Computed values

## isolated As⁰–Cs⁰ atom pair, lowest electronic state found, spin-unrestricted
scalar-relativistic r²SCAN results
net number of unpaired spins (2.4 Å apart): 0.00
net number of unpaired spins (2.6 Å apart): 2
net number of unpaired spins (2.8 Å apart): 2

## the reaction CH2NC* → CH2* + CN* on Si-terminated MnP-type RhSi(011) (axes b < a < c)
harmonic transition-state theory on rev-vdW-DF2 results
remark: this method missed its lab check on barriers
log10 of the forward rate constant in s⁻¹ (200 °C): -0.1
log10 of the forward rate constant in s⁻¹ (300 °C): 2.5
log10 of the forward rate constant in s⁻¹ (400 °C): 4.3
log10 of the backward rate constant in s⁻¹ (300 °C, per site at unit coverages): 2.4

## amorphous GaF3, reaction Ga* + 3 F* + CH4(g) → Ga vacancy + GaF2(CH3)(g) + HF(g) at a top Ga atom (originally bonded to 5 F), 1.39 nm² cell
r²SCAN+rVV10 results
remark: this method missed its lab check on which materials etch; one site of one small amorphous model
overall reaction energy per atom removed: 3.66 eV

## CH₃C* → CH₂C* + H* on Ru(0001)
RPBE//rev-vdW-DF2 results
remark: not checked against measurements
reaction energy (each species adsorbed separately): 0.08 eV

## zinc blende AlN co-doped with 25% Mg and 25% Ti on the cation sites, stress-free, one quasi-random Al24Mg12Ti12N48 cell
DFT-LDA results
remark: not checked against measurements
lattice constant a: 4.467 Å

## 4H-silicon carbide, C–N defect pair (CSi–NC), 4H polytype, charge +1, on the Si site with 4 C at 1.88 to 1.89 Å and the C site with 4 Si at 1.88 to 1.90 Å, atom: Si with 1 N at 1.78 Å and 3 C at 1.87 to 1.89 Å, 1.8 Å from the defect
r2SCAN meta-GGA results
Bader charge of Si (ground state): 2.82 e
change in the Bader charge of Si (from the perfect crystal): 0.08 e

## α-quartz SiO2 in P3221, P on Si's site next to interstitial H, charge +1, spin 1/2, about C1 symmetry, nucleus: O with 1 P at 1.55 Å and 1 Si at 1.69 Å, 1.55 Å from the atom with the most spin
HSE06 hybrid DFT results
remark: this charge is never the stable one
net p spin on the atom (in its PAW sphere): 0.090 electrons

## aluminum in Fm3̄m, Cr solute substituting for Al at the edge dislocation with Burgers vector 1/2⟨110⟩, Burgers vector 1/2⟨110⟩, line along ⟨112⟩, glide plane (111), one defect per 9.8 Å of line
DFT (PBEsol) results
distance from Cr to its nearest atom (at the core): 2.58 Å
Löwdin charge of Cr (at the core): 0.44 e
Hirshfeld moment of Cr (at the core): 0.83 μB
distance of its best site from the core's centre: 4.7 Å
excess Voronoi volume of its best site in the clean core: -1.9 %

## (Gd, Ce)-codoped Hf₀.₅Zr₀.₅O₂ in the antipolar Pbca structure (6.25% and 3.12% cation substitution, respectively, with compensating vacancies at 1.56% of O sites), stress-free, one quasi-random Zr15Hf14Gd2CeO63 cell
r2SCAN meta-GGA results
remark: not checked against measurements
energy relative to the polar Pca21 phase: -4.7 meV per formula unit

## F⁻ + GaCl⁺ ion-pair channel of gas-phase GaFCl under electron impact
B2GP-PLYP-D3(BJ)//ωB97X-D3(BJ) results
remark: not checked against measurements
thermochemical threshold energy at 0 K: 9.58 eV

## gas-phase ion-pair formation e⁻ + Si(NMe2)(OH) → Si(NMe2)⁺ + OH⁻ + e⁻
PBE0-D3(BJ)//ωB97X-D3(BJ) results
remark: not checked against measurements
thermochemical threshold energy at 0 K: 9.90 eV

## the first transition state in the aqueous cleavage of the Si-O bond of SiF3-OSiH3 (a cluster model of SiO2) by water (helped by NH4⁺), 3 further explicit waters, etchant at 1 mol/L, associative path; at this point: Si-O forms
B3LYP-D4/C-PCM results
Si-O distance (bond to the leaving group): 1.582 Å
magnitude of the imaginary frequency: 40 cm-1
Si-O distance (forming bond): 2.512 Å
angle between the forming bond and the bond to the leaving group: 78 degrees

## perovskite SrSnO3, (110) film at -2% biaxial strain, space group Pnma, pseudocubic axes a ≤ b, single domain at 0 K and fixed strain
DFT (PBEsol) results
remark: not checked against measurements
mean static permittivity: 15.1
static permittivity normal to the film: 16.4
static permittivity along a: 15.4
static permittivity along b: 15.4
static permittivity along c: 14.7

## amorphous AlF3, reaction Al(C2H5)2* + F* → Al vacancy + AlF(C2H5)2(g) at a top Al atom (originally bonded to 5 F), 1.39 nm² cell
HSE06-D3(BJ)//r²SCAN+rVV10 results
remark: not checked against measurements; a state may be metastable; one site of one small amorphous model
desorption energy of the etch product: 2.94 eV

## O-doped Σ3 (111)[11̄0] symmetric tilt grain boundary in bcc Mo, most stable interstitial site, one solute atom per 0.69 nm²
r2SCAN meta-GGA results
remark: this method missed its lab check
segregation energy from an interstitial site in bulk Mo (negative if bound): -2.67 eV

## cyclo[CH(SiI3)CHCHCHCH] adsorbed on Si-terminated TaSi2(10-12)
optB88-vdW//rev-vdW-DF2 results
remark: the same calculation in rev-vdW-DF2 missed its lab check
adsorption energy (negative if bound): -1.48 eV
formation energy (against HI(g), SiH4(g), CH4(g) and H2(g)): 2.23 eV

## gaseous NHiPr⁻, singlet, anion of: isopropylaminyl radical
ωB97X-D3(BJ) results
shortest C-H bond length: 1.094 Å
longest C-H bond length: 1.129 Å
shortest C-C bond length: 1.534 Å
longest C-C bond length: 1.549 Å
C-N bond length: 1.426 Å
N-H bond length: 1.023 Å

## aluminum nitride, As substitutional on N (AsN), charge +1, 1 unpaired electron, no free-carrier scattering, 1e20 defects/cm³
r²SCAN + T-matrix and Boltzmann transport results
remark: this method missed its lab check on dopants that give free carriers; the defect's scattering is probably a little low; leaves out scattering by the defect's spin or reorientation
lattice thermal conductivity at 300 K (perpendicular to c): 99.0 W/(m K)
lattice thermal conductivity at 300 K (along c): 103 W/(m K)

## IGZO in P2/m, N–W defect pair (NO–WIn), Ga and Zn ordered in rows, charge +2, on the In site with 6 O at 2.17 to 2.23 Å and the O site with 1 Ga at 1.94 Å and 3 In at 2.21 to 2.23 Å, atom: W with 1 N at 1.80 Å and 5 O at 1.95 to 2.35 Å, part of the defect
HSE06 ΔSCF on r²SCAN geometries results
remark: such values missed their lab check, which had only other elements
core-level W 4f binding-energy shift (relative to W on Ga's site at charge +3): -1.30 eV

## TiN(111), with a full layer of O in the places of the next N, and H on one O in three versus methylated amorphous SiO2 (a model of SiOCH), with 2.8 Si-CH3 and 1.4 OH per nm², initial uptake of bis(ethylcyclopentadienyl)ruthenium after the inhibitor bis(dimethylamino)dimethylsilane (100 Pa; a full layer wherever it stays), precursor at 10 Pa
transition-state theory on rev-vdW-DF2//r²SCAN+rVV10 (no better than guessing on published processes) results
remark: this method missed its lab check on sticking probabilities; first steps on ideal surfaces, not a film's selectivity; one patch of a glass that a learned potential made; the slab may have a lower form; this approach missed its lab check on selectivity; uptake on SiOCH may be too high; uptake on oxidised TiN is rough
log10 of the uptake rate on oxidised TiN over that on SiOCH (150 °C): 10.0
log10 of the uptake rate on oxidised TiN over that on SiOCH (250 °C): 7.1
log10 of the uptake rate on oxidised TiN over that on SiOCH (350 °C): 5.3

## MoO₂F₂ + CH₃OH → Mo(OHCH₂O)(OH)F₂ (addition, gas phase)
ωB97X-D3(BJ) results
Hirshfeld charge on the Mo in the product: 0.83 e
Hirshfeld charge on the C in the product: 0.08 e

## a random fcc Al0.917Cu0.083 alloy
r2SCAN meta-GGA results
lattice constant a: 3.959 Å
mean Al-Al bond length: 2.809 Å
mean Al-Cu bond length: 2.754 Å
mean Cu-Cu bond length: 2.840 Å

## silicon, Sn–vacancy pair (SnSi–VSi), net spin 1 μB at charge +1 and 2 μB at charge 0
DD-r²SCAN results
remark: it has rearranged away from the named sites; the spin is unsure
mass-weighted displacement ΔQ between the charge states (+1/0): 0.60 amu^½ Å
largest displacement of an atom between the charge states (+1/0): 0.03 Å

## rutile (titanium dioxide), Ti vacancy (VTi), charge -4, atom: Ti with 6 O at 1.81 to 2.10 Å, 2.8 Å from the defect
PBEsol ΔSCF on r²SCAN geometries results
remark: such values missed their lab check, which had only other elements
core-level Ti 2p binding-energy shift (relative to the perfect crystal): -0.42 eV